Calculated properties

Task: estimate the r2SCAN result for a substitutional Ag impurity at the Au site in strontium gold phosphide SrAuP (space group P-6m2, No. 187) (25% Ag).
Answer: a 4.318 angstrom, c-axis length 4.334 angstrom, average distance from the impurity site to the 3 nearest atoms 2.502 angstrom and relative variation of the volume per atom 0.338 %

Task: estimate the r²SCAN+SOC result for a substitutional Y impurity at the Lu site in barium lutetium tungsten oxide Ba2LuWO6 (space group Fm-3m, No. 225) (1 in 4).
Answer: density of electronic states g(E) within roughly 0.4 eV on either side of the Fermi level 0.321 states/eV per atom

Q: What does LC-ωPBE give for a neutral O vacancy defect (site 3 of 5) in vanadium oxide V2O5 (space group Cc, No. 9) (28-atom cell)?
A: The calculated HOMO-LUMO gap is 7.293 eV, the M_tot per cell is 2 μ_B and the maximum spin magnetic moment on a single atom is 0.747 μ_B.

Q: What does PBEsol give for a (110) slab of Hf-Ti-Nb-Sn compound HfTiNbSn (about 12 Å thick, with In for the outermost Sn)?
A: The mean nearest-neighbor separation is 2.797 angstrom, the distance between the outermost atomic planes is 10.38 angstrom and the distance from a substituent to the closest unsubstituted atom of the slab is 2.964 angstrom.

Q: What does HSE06 give for a neutral Rb vacancy defect (12-fold site) in rubidium cobalt hydride Rb3CoH6 (space group Fm-3m, No. 225) (40-atom cell) (remark: doubtful)?
A: The calculated maximum bandgap in the neighbourhood of the Fermi energy is 2.043 eV.

Task: estimate the r2SCAN result for a neutral Zn vacancy defect (next to 4 Al, 4 Ta and 4 Zn) in Ta-Zn-Al compound Ta2Zn3Al3 (space group Pmmm, No. 47) (32-atom cell, from the pure elements).
Answer: defect formation enthalpy ΔH_f 1.32 eV

Q: What does PBEsol give for Cl substituting for Se (site 1 of 3) in CdHg4Se3Te2 (space group C2) (1 in 9)?
A: The energy of substitution is -0.05 eV.

Q: What does optB88-vdW give for Sn substituting for Sb in Hf5GaSb3 (space group P63/mcm) (1 in 12)?
A: The density of electronic states g(E) within roughly 0.4 eV on either side of the Fermi level is 0.423 states/eV per atom.

Task: estimate the PBEsol result for the barium nickel tin oxide BaNi2Sn2O7 (space group I4/mmm, No. 139) (remark: not the ground state).
Answer: density of electronic states g(E) within roughly 0.4 eV on either side of the Fermi level 0.170 states/eV per atom, spin polarization near E_F -10.62 % and maximum spin magnetic moment on a single atom 1.509 μ_B

Q: What does r2SCAN give for a substitutional Pb impurity at the In site in Y-Rh-Ag-In compound Y3Rh2AgIn3 (space group P-62m, No. 189) (16.7% Pb)?
A: The a is 7.726 angstrom, the c-axis length is 3.816 angstrom, the average distance from the impurity site to the 4 nearest atoms is 2.879 angstrom and the relative variation of the volume per atom is 0.685 %.

Q: What does r2SCAN give for Te substituting for S (next to 2 Cd and 2 Zn) in Cd3Zn3S2Se4 (space group Pm) (1 in 4)?
A: The energy of substitution is 1.05 eV.

Task: estimate the HSE06 result for BaAs2Te2Se6 (space group P-1, No. 2).
Answer: calculated direct gap E_g,dir 1.492 eV

Task: estimate the PBEsol result for the (110) face of Mo-Ru-Cu compound Mo2RuCu (space group P4mm, No. 99) (6.7 Å film).
Answer: work function 5.07 eV

Task: estimate the HSE06@PBE result for the Cd2SeTe(100) surface (space group Pmn21, No. 31) (4.5 Å film).
Answer: E_vac − E_CBM 3.40 eV

Task: estimate the r2SCAN result for the (001) face of yttrium copper phosphide YCu3P2 (space group C2/m, No. 12) (6.3 Å film) (remark: doubtful).
Answer: density of electronic states g(E) within roughly 0.2 eV on either side of the Fermi level 0.133 states/eV per atom

Task: estimate the r2SCAN result for the (010) surface of Nb8Fe (space group Fmmm) (14.5 Å film).
Answer: mean nearest-neighbor separation 2.647 angstrom, height difference between the highest and lowest nuclei in the film 13.12 angstrom and closest atom–atom distance 2.372 angstrom

Q: What does r2SCAN give for a neutral Au-on-Ti antisite defect (next to 4 Au and 8 Ti) in Ti-Au-Ag compound Ti4AuAg (space group P4/mmm, No. 123) (24-atom cell)?
A: The mean radial displacement of the defect's first coordination shell (positive outward) is 0.024 angstrom and the maximum change in position of a host atom is 0.059 angstrom.

Task: estimate the PBEsol result for the Nb-Mo-Al compound NbMoAl6 (space group C2/m, No. 12).
Answer: density of electronic states g(E) within roughly 0.4 eV on either side of the Fermi level 0.330 states/eV per atom, spin polarization near E_F 11.46 % and maximum spin magnetic moment on a single atom 0.373 μ_B

Q: What does optPBE-vdW give for a substitutional S impurity at the Te site (site 5 of 5) in hafnium titanium telluride HfTi4Te10 (space group P-3m1, No. 164) (1 in 30)?
A: The density of electronic states g(E) within roughly 0.4 eV on either side of the Fermi level is 0.520 states/eV per atom.

Task: estimate the HSEsol result for the (100) face of hafnium boride HfB (space group Cmcm, No. 63) (10.5 Å film).
Answer: calculated band-gap energy 0.00 eV
In the lab, bulk HfB (cubic, Fm-3m) shows a band gap of 0 eV (a metal, no gap).

Task: estimate the r2SCAN result for Zn6SSe2Te3 (space group Cm, No. 8).
Answer: calculated maximum bandgap in the neighbourhood of the Fermi energy 0.936 eV and calculated HOMO-LUMO gap 0.936 eV

Task: estimate the r2SCAN result for S substituting for C in rhombohedral graphite (C) (space group R-3m) (1 in 50) (remark: doubtful: it includes the strain energy of another functional's geometry).
Answer: energy of substitution 4.06 eV

Task: estimate the r2SCAN result for a (110) slab of Sr-Sn-Bi compound Sr2Sn2Bi (about 9 Å thick (on the ordered crystal's own axes), with Ge for the outermost Sn) (remark: doubtful).
Answer: density of electronic states g(E) within roughly 0.2 eV on either side of the Fermi level 0.653 states/eV per atom

Q: What does r2SCAN give for Cu substituting for Au (6-fold site) in Au7ZnIn2Sb2 (space group Fmmm) (1 in 14)?
A: The density of electronic states g(E) within roughly 0.4 eV on either side of the Fermi level is 0.355 states/eV per atom.